Computed values

Mg3Au2Cu [Cmmm]
functional: DFT-r2SCAN
formation energy: -0.43 eV atom⁻¹

TiTa2Cr [P4/mmm]
functional: WC
calculated band-gap energy: 0.00 eV

AgRu7 [P4/mmm], on the lattice of AgCu7
functional: DFT-HSE06
lowest zone-center optical phonon frequency (negative if imaginary): 97.34 cm-1

cubic dizirconium carbide
functional: DFT-HSE06
calculated band-gap energy: 0.00 eV

RbSrCO3F [P-6m2], +1% biaxial strain in the (10-10) plane
functional: r²SCAN+D3(BJ)-ATM
total (electronic + ionic) dielectric constant: 6.9

ZrV5O3 [P31m]
functional: DFT-PBEsol
DOS near E_F (about ±0.2 eV): 0.837 states/eV per atom

TiSi3C4 [P3m1], +0.8% uniaxial strain along [1-100]
functional: DFT-r2SCAN
cell parameter a: 3.144 Å
c-axis lattice parameter: 10.39 Å
theoretical density: 3.381 g/cm^3
mean nearest-neighbour (NN) spacing: 1.907 Å
shortest C–X distance (X in the first shell): 1.879 Å
d_max from C to its first coordination shell: 2.076 Å

Cd3Zn2S4Se [R3m], -1.5% uniaxial strain along [11-20], other dimensions held
functional: MACE-MPA-0 (machine-learned potential)
remark: without LO-TO splitting
highest-frequency Γ mode without LO–TO splitting: 312 cm-1

Zn2AlBiO6 [R3]
functional: r²SCAN0
calculated minimum vertical band gap: 3.317 eV

K2SrCdCl6 [Fm-3m]
functional: LC-ωPBE
calculated band-gap energy: 10.97 eV

SrPdAs [P63/mmc]
functional: PET-OMAD-S (machine-learned potential)
volume: 23.1 Å³ per atom

BaZnAuGa2 [Imm2]
functional: PET-OMat-S (machine-learned potential)
lowest zone-center optical phonon frequency (negative if imaginary): 59.64 cm-1

InGaSSe [P63mc]
functional: r²SCAN+D3(BJ)
remark: without LO-TO splitting
highest-frequency Γ mode without LO–TO splitting: 312 cm-1

RbNaBr2 [R-3m]
functional: DFT-HSE06
second-order elastic constant C13: 11.50 GPa
second-order elastic constant C33: 27.47 GPa
second-order elastic constant C44: 11.01 GPa
Poisson's ratio (Hill): 0.281
aggregate compressional wave velocity V_P: 2.837 km s⁻¹
transverse wave speed c_T in a polycrystalline solid: 1.564 km s⁻¹

LuTaS4 [P2/c]
functional: DFT-HSE06
theoretical density: 6.318 g/cm^3
mean nearest-neighbour (NN) spacing: 2.430 Å
cell parameter a: 6.163 Å
unit-cell edge length b: 6.600 Å
c-axis lattice parameter: 6.417 Å
cell angle beta (conventional cell): 102.9 °

KRbTiF4Cl2 [Cm]
functional: SevenNet-0+D3(BJ) (machine-learned potential)
G_VRH: 9.07 GPa
Hill-averaged Young's modulus: 23.67 GPa
highest zone-center phonon frequency of the computed cell: 580.2 cm-1
mixing enthalpy with respect to C2/m Rb2TiF4Cl2 and C2/m K2TiF4Cl2: 2.360 meV/atom
Poisson's ratio (Hill): 0.305
aggregate compressional wave velocity V_P: 3.321 km s⁻¹